DFT results

- Zr3C2Te [P-3m1]: r2SCAN, with faces that a learned potential relaxed and DFT didn't nanoparticle formation energy ΔEf at a size of 5 nm, using slab models relaxed only with a machine-learned interatomic potential -0.777 eV per atom
- Bi2CuHf2 [I4/mmm]: r2SCAN+rVV10, with faces that a learned potential relaxed and DFT didn't nanoparticle formation energy ΔEf at a size of 5 nm, using slab models relaxed only with a machine-learned interatomic potential -0.002 eV per atom
- CaHgO2 [R-3m], face: (0 0 1): r2SCAN, with faces that a learned potential relaxed and DFT didn't nanoparticle formation energy ΔEf at a size of 5 nm, using slab models relaxed only with a machine-learned interatomic potential -1.825 eV per atom
- Zr8KGe8Sb4Te4 [Cmmm]: r2SCAN+rVV10, with faces that a learned potential relaxed and DFT didn't nanoparticle formation energy ΔEf at a size of 5 nm, using slab models relaxed only with a machine-learned interatomic potential -0.670 eV per atom
- RuSb2O6 [P4_2/mnm], face: (0 0 1): r2SCAN, with faces that a learned potential relaxed and DFT didn't nanoparticle formation energy ΔEf at a size of 5 nm, using slab models relaxed only with a machine-learned interatomic potential -1.215 eV per atom
- Cu2GdKO4 [P4/mmm]: r2SCAN+U+rVV10, with faces that a learned potential relaxed and DFT didn't nanoparticle formation energy ΔEf at a size of 5 nm, using slab models relaxed only with a machine-learned interatomic potential -1.806 eV per atom
- Zn13La2Ba2 [I4/mmm]: r2SCAN+rVV10, with faces that a learned potential relaxed and DFT didn't nanoparticle formation energy ΔEf at a size of 5 nm, using slab models relaxed only with a machine-learned interatomic potential -0.126 eV per atom
- CuTi5Sb3 [P6_3/mcm], face: (0 0 1): PBEsol, with faces that a learned potential relaxed and DFT didn't nanoparticle formation energy ΔEf at a size of 5 nm, using slab models relaxed only with a machine-learned interatomic potential -0.345 eV per atom
- Zr3V3N [Fd-3m]: r2SCAN, with faces that a learned potential relaxed and DFT didn't nanoparticle formation energy ΔEf at a size of 5 nm, using slab models relaxed only with a machine-learned interatomic potential -0.278 eV per atom
- alpha-quartz SiO2 [P3221], face: (0 0 1): r2SCAN+rVV10, with faces that a learned potential relaxed and DFT didn't nanoparticle formation energy ΔEf at a size of 5 nm, using slab models relaxed only with a machine-learned interatomic potential -2.902 eV per atom
- V4O [P4/nmm]: r2SCAN, with faces that a learned potential relaxed and DFT didn't nanoparticle formation energy ΔEf at a size of 5 nm, using slab models relaxed only with a machine-learned interatomic potential -0.705 eV per atom
- Cu3WLi3P4 [P-43m]: r2SCAN+rVV10, with faces that a learned potential relaxed and DFT didn't nanoparticle formation energy ΔEf at a size of 5 nm, using slab models relaxed only with a machine-learned interatomic potential -0.370 eV per atom
- Zr3Y2CsN6 [P-3m1], face: (0 1 4): r2SCAN+rVV10, with faces that a learned potential relaxed and DFT didn't nanoparticle formation energy ΔEf at a size of 5 nm, using slab models relaxed only with a machine-learned interatomic potential -1.672 eV per atom
- SnCu4Ca [F-43m], face: (1 0 0): PBEsol, with faces that a learned potential relaxed and DFT didn't nanoparticle formation energy ΔEf at a size of 5 nm, using slab models relaxed only with a machine-learned interatomic potential -0.061 eV per atom
- BiBaO3 [Pnma]: PBEsol, with faces that a learned potential relaxed and DFT didn't nanoparticle formation energy ΔEf at a size of 5 nm, using slab models relaxed only with a machine-learned interatomic potential -1.752 eV per atom
- chalcopyrite SnZnP2 [I-42d]: r2SCAN+rVV10, with faces that a learned potential relaxed and DFT didn't nanoparticle formation energy ΔEf at a size of 5 nm, using slab models relaxed only with a machine-learned interatomic potential -0.087 eV per atom